α-cristobalite SiO₂(101), 4.9 Si-H nm⁻², O atom (in HO2; bonded to H and O; donating an H bond to O) of reacted O3 (split into OH (with H from the slab, on Si) and HO2 (with H from the slab, on Si)), adsorption density 0.61 nm⁻² / r2SCAN ΔSCF on r2SCAN+rVV10 geometries (remark: its lab check passed, but had no case like this; other products may be lower) / initial-state component of the O 1s binding energy shift with respect to the substrate line 1.37 eV
amorphous InGaO_x (In/Ga = 1/1), O atom (bonded to 3 Ga; 3.46 Å from the defect) at an O vacancy holding one H (charge -1; as H on metal; the missing O was bonded to 1 In and 2 Ga; nearest metals Ga at 2.0 Å, Ga at 2.2 Å, In at 2.3 Å, In at 2.8 Å and In at 3.5 Å) / r²SCAN (remark: not checked against measurements; a learned potential made the glass; metals trap two of the electrons, and in HSE06 such forms are almost never as stable as charge +1; includes a lasting rearrangement of the glass; without the cell's charged background, about 0.2 eV higher per unit of positive charge; with the core hole its sign may differ) / O 1s BE shift (initial state only) vs. mean O BE of the defect-free film -0.55 eV / initial-state chemical shift of the O 1s XPS binding energy from the same atom's defect-free value -0.06 eV
hydroxylated w-ZnO(0001) with a bridging OH coverage of 5.6 nm⁻², C atom (bonded to 3 H and N; C-N 1.46 Å; one of 4 alike) of intact adsorbed Hf(NMe2)4, adsorption density 0.92 nm⁻² / PBEsol ΔSCF on r2SCAN+rVV10 geometries (remark: not checked against measurements; the slab has an unscreened polarization field; a bond of the surface opens) / C 1s CLS referenced to C bonded to 3 H and N in free Hf(NMe2)4, average of 8 like atoms -2.39 eV
amorphous oxide with a metal composition of In:Ga:Zn = 1:3:6, O atom (bonded to 1 In, 2 Ga and 1 Zn; to 1 In, 1 Ga and 2 Zn without the defect; 3.83 Å from the defect) at interstitial H (charge -1; as a hydroxyl; nearest metals Zn at 2.3 Å, Zn at 2.3 Å, Zn at 2.6 Å, Zn at 2.7 Å and In at 2.8 Å) / HSE06 on r2SCAN geometries (remark: such values missed their lab check; a learned potential made the glass; metals trap two of the electrons, and in HSE06 such forms are almost never as stable as charge +1) / ¹⁷O quadrupole coupling constant (C_Q) -2.92 MHz
bixbyite yttrium oxide, calcium–hafnium complex (CaY–HfY), charge +1, spin 1/2, on the Y site with 6 O at a mean 2.28 Å and the Y site with 6 O at a mean 2.28 Å, about C1 symmetry, nucleus: O with 4 Y at 2.25 to 2.33 Å, 2.85 Å from the atom with the most spin / DD-PBE0 on HSE06 geometries / isotropic part of the ¹⁷O hyperfine tensor -7.07 MHz / A_dip(¹⁷O) (A∥ = A_iso + 2A_dip) -9.45 MHz / net unpaired spin inside the atomic Voronoi polyhedron 0.053 electrons
aqueous conversion of [RuO2(C6H6O7)(H2O)] (trigonal bipyramidal, triplet, ligand bound by 1 alcohol O and 1 carboxyl O, protonated at carboxyl O ×2) to [RuO(C6H6O7)(OH)2] (square pyramidal, singlet, ligand bound by 1 alcohol O and 1 carboxyl O, protonated at carboxyl O ×2), balanced by liquid water; ligand, in any protonation state: citrate / PBE0-D3(BJ)/SMD//B3LYP-D4 with no outer waters (remark: not checked against measurements) / ΔG⦵ at 25 °C -14.4 kJ mol⁻¹
hydroxylated alpha-Al₂O₃ (0001) carrying 15.3 × 10¹⁴ bridging OH/cm², band of the antisymmetric deformation of CH3 bonded to Si (6 modes per cell) at the reacting site before the step O-SiMe3* + TiCl4 → O-TiCl3* + SiMe3Cl (earlier: SiMe3(NMe2) binds at O-H and loses NMe2 as HNMe2), in-plane cell area of 1.4 nm² / GGA-PBEsol (remark: not checked against measurements) / IR intensity per cell from the dynamic dipole normal to the surface 11 km/mol
magnesium oxide in Fm-3m, gold replacing magnesium (AuMg), total magnetization (μB): 2 for q = +1, 1 for q = 0 / HISS (remark: the spin is unsure; this method missed its lab check) / (+/0) level relative to the valence band maximum 2.94 eV / (+/0) level's depth below the conduction band minimum 4.87 eV
step Rh(acac)(CO)₂* → Rh(CO)₂* + acac* on an Rh(111) slab carrying 5.1 preadsorbed C₂H₅ per nm², 1.57 nm² cell, acac: acetylacetonate / RPBE//rev-vdW-DF2 (remark: the barrier may be too high, as the path starts above the reactants' lowest state; a lower path may have been missed; the reactant is unbound in this method, so this means little) / activation energy (E_a) relative to the adsorbed reactant state 3.28 eV
amorphous oxide with a metal composition of In:Ga:Zn = 3:1:2, O atom (bonded to 2 In and 2 Ga; to 2 In and 1 Ga without the defect; 2.42 Å from the defect) at an O vacancy with one H 2.0 Å away (charge -1; as H on metal; the missing O was bonded to 3 In; the metals nearest to the vacant site are In at 1.7 Å, In at 1.7 Å, In at 2.2 Å, Ga at 3.6 Å and Ga at 3.6 Å) / r²SCAN (remark: not checked against measurements; a learned potential made the glass; metals trap two of the electrons, and in HSE06 such forms are almost never as stable as charge +1; without the cell's charged background, about 0.2 eV higher per unit of positive charge; with the core hole its sign may differ) / O 1s BE shift (initial state only) vs. mean O BE of the defect-free film -0.09 eV / initial-state chemical shift of the O 1s XPS binding energy from the same atom's defect-free value -0.14 eV
scandium trialuminide in Pm-3m, oxygen–vacancy complex (Oᵢ–Va(Sc)) / RPBE + defect scattering theory (remark: not checked against measurements) / Δρ_0/c in the dilute limit 25.3 μΩ cm per at.%
short-circuited Cr/o-ZrO₂/Cr heterostructure (polar Pca2_1 phase, all layers (111)-oriented), film thickness 6 cation planes, BCC Cr electrodes strained to the film, sharp interfaces, single domain, cubic fluorite reference for P / r2SCAN+rVV10 (remark: not checked against measurements; the electrode is strained by up to 6.5%; an electrode reconstructed) / out-of-plane zero-field polarization of the structure at the film center, relative to cubic fluorite 38.4 μC/cm² / out-of-plane lattice strain in the center of the film relative to bulk under the same in-plane strain -0.2 %
bulk ZnSe (F-43m) in which 1.56% of the selenium sites are occupied by bromine (impurity density 3.4×10²⁰ cm⁻³), periodic dopants in the neutral charge state, lattice vectors of the r2SCAN-relaxed undoped host, spin-orbit effects omitted / r²SCAN (remark: not checked against measurements) / Fermi level position with respect to the conduction band edge (E_F − E_c) 0.866 eV
GaN(0001), with three Cl for every four top Ga atoms, band of the Ga-Cl stretch of Cl bonded to Ga (3 modes per cell), 1.0 nm² cell / rev-vdW-DF2 (remark: the slab has an unscreened polarization field; less sure, as it couples to atoms that were held) / intensity-weighted band centre (harmonic) 389 1/cm
an As dangling bond (backed by three Ga) near the interface of HfO2 on GaAs(110), 1.2 Å into the GaAs from interface 2, the lower (110) face of GaAs against HfO2, total charge +1, reaction: As-H → bare As + H in a nearby bond / HISS (remark: one path at one site in one model; the bonds that change differ from those named; a carrier stays in the bands, so the reacting atoms have another charge; not checked against measurements) / barrier for the forward reaction 1.66 eV / backward barrier 1.66 eV / ΔE_rxn 0.00 eV
the gas-phase ion-pair formation e⁻ + SeH(SMe) → SeH⁻ + SMe⁺ (rearranged) + e⁻ / r2SCAN-D4//ωB97X-D3(BJ) (remark: not checked against measurements) / thermochemical threshold E_th(0 K) 8.18 eV
hafnium oxide in Pca2₁, fluorine–titanium complex (FO–TiHf), charge -1, spin 1, on the O site with 3 Hf at a mean 2.10 Å, about C1 symmetry, nucleus: Hf with 7 O at 2.06 to 2.22 Å, 3.37 Å from the atom with the most spin / r2SCAN on HSE06 geometries (remark: hardly checked against measurements for such a metal; the electron may be partly the host's own; the isotropic part lacks core polarization) / isotropic component of the ¹⁷⁷Hf hyperfine tensor 4.04 MHz / ¹⁷⁷Hf anisotropic hyperfine parameter b (A∥ = a + 2b) -0.19 MHz
transition state for gas-phase ligand exchange between SiH(CH₃)₃ and SiH₄ to give SiH₂(CH₃)₂ and SiH₃CH₃, singlet pathway / ωB97X-D3(BJ) / imag. freq. (abs. value) 478 1/cm / internuclear distance R(Si–Si) of the extra bond between the two reacting species 2.61 Å / Mayer bond index of the additional Si–Si bond between the reactant fragments 0.32 / q_Hirshfeld (first reactant fragment) 0.10 e
the aqueous equilibrium [Pb(H3SiO4)(H2O)3]⁺ ⇌ [Pb(H3SiO4)(OH)(H2O)2] + H⁺, ligand, in any protonation state: silicate / ωB97M-V/SMD//B3LYP-D4 with no outer waters and a literature proton hydration energy (remark: this method missed its lab check; the method's mean absolute error on like measurements is 4.1 log units) / pK_a at 25 °C 5.9 / standard reaction free energy ΔG° at 25 °C 33.9 kJ mol⁻¹
ZrSSe (S-Zr-Se from the bottom) on PtSe₂ bilayer as its top layer slides from the AbC AbC into the AbC BcA stacking, sites labeled bottom to top, uppercase for anions and lowercase for cations, strained to the same lattice parameter / HSE06-D3(BJ) on r2SCAN+rVV10 geometries (remark: not checked against measurements) / change in the vacuum-to-vacuum electric potential difference, top minus bottom -103.0 mV / switchable 2D polarisation (half the magnitude of the change in vertical dipole per unit area) 0.456 pC/m
bare Ru(0001), band of the bend of CH bonded to two C and Ru (mixed with the C-C stretch of CH bonded to two C and Ru; the highest in wavenumber of 7 such; 2 modes per cell) at the reacting site after the step RuCp2 → Ru(C5H5)* + C5H5*, 1.0 nm² cell / r2SCAN+rVV10 (remark: such values missed their lab check in r2SCAN+rVV10; the product may have lower forms) / intensity-weighted band centre (harmonic) 1441 1/cm / harmonic wavenumber with deuterium substituted for hydrogen 1323 1/cm
zircon-type ZrSiO₄, nitrogen replacing oxygen (NO), charge +3, spin 1, about C1 symmetry, nucleus: O with 1 Si at 1.63 Å and 2 Zr at 2.12 to 2.27 Å, 2.91 Å from the atom with the most spin / DD-PBE0 on HSE06 geometries (remark: this charge is never the stable one; a lower, rearranged state exists) / isotropic part of the ¹⁷O hyperfine tensor -1.71 MHz / A_dip(¹⁷O) (A∥ = A_iso + 2A_dip) -1.04 MHz / C_Q(¹⁷O) -2.79 MHz / net unpaired spin inside the atomic Voronoi polyhedron 0.009 electrons
Nb2N in P-31m, dissolved Y, rich limits set by the pure elements or spontaneous vacancies, ignoring other compounds / optB86b-vdW on r2SCAN geometries (remark: the same calculation in r2SCAN missed its lab check) / equilibrium activation energy for diffusion by the Nb vacancy mechanism, relative to its most stable site (Nb-rich limit) 6.30 eV / activation energy for Nb-vacancy-mediated diffusion at equilibrium under N-rich conditions, referenced to the most stable site 4.72 eV
the gas-phase protolysis BCl2OCH3 + CH3OH → BCl(OCH3)2 + HCl / transition-state theory with Eckart tunneling on ωB97M-V//ωB97X-D3(BJ) (remark: this method missed its lab check on rates) / log10 of the high-pressure-limit rate constant (cm³ molecule⁻¹ s⁻¹) at 100 °C -17.9 / log10 of the high-pressure-limit rate constant (cm³ molecule⁻¹ s⁻¹) at 200 °C -17.2 / log10 of the high-pressure-limit rate constant (cm³ molecule⁻¹ s⁻¹) at 300 °C -16.7 / log10 of the high-pressure-limit rate constant (cm³ molecule⁻¹ s⁻¹) at 400 °C -16.4
initial complex of PtH(CH₃)(CO)₂ with AlH₃ on the gas-phase ligand-exchange pathway to PtH₂(CO)₂ + AlH₂(CH₃), in the singlet electronic state / ωB97X-D3(BJ) / Al–C distance (bond formed in the reaction) 3.19 Å / Al-C Mayer bond order (bond formed by the reaction) 0.07
protonolysis reaction Ga(CH₃)(OH)₂(g) + H₂O(g) → Ga(OH)₃(g) + CH₄(g) / transition-state theory with Eckart tunneling on r2SCAN-D4//ωB97X-D3(BJ) (remark: the same calculation in ωB97M-V missed its lab check on rates) / log10 of the high-pressure-limit rate constant (cm³ molecule⁻¹ s⁻¹) at 100 °C -20.7 / log10 of the high-pressure-limit rate constant (cm³ molecule⁻¹ s⁻¹) at 200 °C -19.2 / log10 of the high-pressure-limit rate constant (cm³ molecule⁻¹ s⁻¹) at 300 °C -18.2 / log10 of the high-pressure-limit rate constant (cm³ molecule⁻¹ s⁻¹) at 400 °C -17.4
gaseous Ge(vinyl)4, name: tetravinylgermane / binary-encounter-Bethe (BEB) theory on G0W0 levels//ωB97X-D3(BJ) (remark: not checked against measurements) / k_iz (Maxwellian, T_e = 2 eV) 7.4e-16 m³/s / k_iz (Maxwellian, T_e = 3 eV) 5.8e-15 m³/s / k_iz (Maxwellian, T_e = 5 eV) 3.7e-14 m³/s / k_iz (Maxwellian, T_e = 10 eV) 1.8e-13 m³/s
amorphous phase of MgSiO₃, reaction Si-O + HCl → Si-Cl + H-O of one molecule with one Si-O bond, one scissile bond (1.63 Å, chosen for a low TS), attacked Si center bound to 4 O, leaving-group O to 1 Si and 2 Mg at 113° and 127° to the scissile bond / PBE0-D3(BJ) on r2SCAN+rVV10 geometries (remark: a learned potential made the glass) / theoretical zone-centre energy gap of the cell prior to the molecule's arrival 6.20 eV
gaseous GeH3(NEtMe), name: (ethylmethylamino)germane / binary-encounter-Bethe (BEB) theory on G0W0 levels//ωB97X-D3(BJ) (remark: this method missed its lab check) / peak electron-impact total ionization cross section (TICS) 16.1 Å²
polar Pca2₁ HfO₂ with cation-site fractions of 6.25% La and 6.25% V, stress-free, Hf₂₈La₂V₂O₆₄ SQS supercell, one configuration / HSE06 on r2SCAN+rVV10 geometries (remark: not checked against measurements) / theoretical band gap (counting any defect levels) 3.20 eV
gas-phase dissociative ionization e⁻ + Sc(vinyl)3 → Sc(vinyl)2⁺ + C2H3 + 2 e⁻ / PBE0-D3(BJ)//ωB97X-D3(BJ) (remark: not checked against measurements) / thermochemical threshold E_th(0 K) 8.97 eV
gas-phase protolysis Pt(CH3)2(cod) + HBr → Pt(CH3)(cod)Br + CH4, cod: 1,5-cyclooctadiene / r2SCAN-D4//ωB97X-D3(BJ) (remark: the same calculation in ωB97M-V missed its lab check on activation energies) / Δ‡H at 298 K (singlet PES, referenced to separated reactants) 12.4 kJ mol⁻¹